First-principles data

formula	method	remark	calculated slab band gap [eV]
amorphous-SiO<sub>2</sub>/mostly crystalline HfO<sub>2</sub> interface with an oxide layer of Ce and Sn in a 50:50 ratio	r2SCAN with HSE06's opening	a learned potential made the glass	2.601
amorphous SiO2/largely crystalline HfO2 with an oxide layer of 50% Al and 50% Sc	r2SCAN with HSE06's opening	a learned potential made the glass	5.064